Simulation summary

* rhombohedral intermetallic NbCo3NiAg (space group R3m), P = 2 GPa: r2SCAN net moment 0.7 μB/atom
* monoclinic Mg2SbN3 (space group C2/c): revM06 calculated smallest direct gap 4.543 eV
* monoclinic strontium tin bromide Sr2SnBr8 (space group C2/m): DD-r²SCANH reflectance at 589 nm 9.950 %, refractive index at 589 nm 1.922, extinction coefficient at 589 nm 0.000, refractive index at 193 nm 2.347, extinction coefficient at 193 nm 0.163
* Ti4Se6TeS (space group P1): rVV10 volume 23 Å³/atom
* Li3SbS3 (space group R-3), -2% biaxial strain in the (0001) plane: PBEsol mean electron mass 0.70 m_e
* triclinic C6H4F8N2O6 (space group P-1), uniaxially strained by -1.5% along [100], zero transverse strain: r²SCAN+rVV10 (remark: doubtful) mean electron mass 8.63 m_e
* Sn2SiGeO8 (space group Pmma): r2SCAN volume 10 Å³/atom
* cubic cesium lead mercury chloride Cs2PbHgCl6 (space group Fm-3m), -2.4% [111] uniaxial strain: MS2 calculated band gap 1.4 eV
* tetragonal intermetallic Ti2MnRu3 (space group P4/mmm): PBEsol volume 14 Å³/atom
* tetragonal manganese sulfide MnS (space group P4_2/mnm), P = 5 GPa: HSE06 net moment 0.0 μB/atom
* monoclinic C16H8Br8GaS4Se8 (space group C2/c), -1% [001] uniaxial strain: LDA density of states within about 0.4 eV of the Fermi level 0.072 states/eV per atom
* rhombohedral InGaSSe (space group R3m), (0001) in-plane biaxial strain of +0.8%: LDA volume 24 Å³/atom
* tetragonal Mg3BN3 (space group P4/mmm): HSE06 onset of strong absorption (10 per μm) 4.630 eV, reflectance at 589 nm 12.52 %, refractive index at 589 nm 2.094, extinction coefficient at 589 nm 0.038, refractive index at 193 nm 2.271, extinction coefficient at 193 nm 0.488
* YGeTaO6 (space group P312), -2% biaxial strain in the (0001) plane: r2SCAN lattice constant a 5.002 Å, lattice constant c 4.971 Å, density 6.761 g/cm³, mean distance to the nearest neighbour 1.944 Å, shortest distance from O to its first shell of neighbours 1.890 Å, longest distance from O to its first shell of neighbours 1.977 Å
* triclinic C20H10N2 (space group P-1), P = 3 GPa: non-SCC DFTB+LJ (tight binding) hole mass (harmonic mean over directions) 5.857 m_e
* trigonal intermetallic Fe5Pb (space group P-3m1): AM05 calculated band gap 0.0 eV